First-principles data

formula, symmetry, case, method, remark, result
C, Fd-3m, "S on C's site next to Si on C's site, charge -1, spin 1/2, about Cs symmetry, nucleus: C with 4 C at 1.53 to 1.55 Å, 2.36 Å from the atom with the most spin, mean of 2 alike", DFT-HSE06, -, "isotropic ¹³C hyperfine coupling constant 26.0 MHz; dipolar part of the ¹³C hyperfine interaction, (A∥ − A_iso)/2 1.22 MHz; net unpaired spin inside the atomic Voronoi polyhedron 0.018 electrons; s-orbital spin population in the atom's PAW sphere 0.003 electrons; p-projected spin magnetization within the atom's PAW sphere 0.005 electrons"
GaN, -, "Ga vacancy paired with an In dopant on a Ga site, charge -2, spin 1/2, about Cs symmetry, nucleus: In with 4 N at 2.07 to 2.17 Å, part of the defect, 2.07 Å from the atom with the most spin", DD-PBE0 on HSE06 geometries, the isotropic part lacks core polarization, Fermi contact hyperfine parameter a of ¹¹⁵In -152 MHz; axial hyperfine parameter b for indium-115 (with A∥ = a + 2b) -2.73 MHz
amorphous In-Ga-Zn oxide (In:Ga:Zn = 2:3:1), -, "In atom (with a share of the trapped electrons; neighbours O at 2.07, 2.12 and 2.17 Å; nearest metal In at 2.77 Å; 1.47 Å from the defect) at an O vacancy with one H 2.6 Å away (charge -1; as H on metal; the missing O was bonded to 3 In; the metals nearest to the vacant site are In at 1.5 Å, In at 2.0 Å, In at 2.3 Å, Ga at 3.1 Å and Zn at 3.2 Å)", LAK ΔSCF on r2SCAN geometries, "not checked against measurements; a learned potential made the glass; metals trap two of the electrons, and in HSE06 such forms are almost never as stable as charge +1; without the cell's charged background, about 0.2 eV higher per unit of positive charge", "EB(In 3d) − ⟨EB(In 3d, defect-free film)⟩ -0.72 eV"
"(Sc, V) co-doped rutile TiO2 with 1 Sc and 1 V on Ti sites in 16 formula units", -, "most stable of the configurations tested, unstressed, monoclinic Cm, axes as in ideal rutile with a ≤ b", r2SCAN+rVV10, "this method missed its lab check; the cell is polar, so this may be a frozen ferroelectric's response; undoped rutile TiO2 comes out much too soft", "frequency of the soft mode polarized along a 57 cm^-1; soft-mode wavenumber along b 57 cm^-1; frequency of the soft mode polarized along c 76 cm^-1; proportion of the ionic dielectric response along a arising from the soft phonon 0.33; fractional soft-mode contribution to ε_ion along b 0.33; soft-mode fraction of the ionic dielectric tensor component ε_ion,cc 0.22"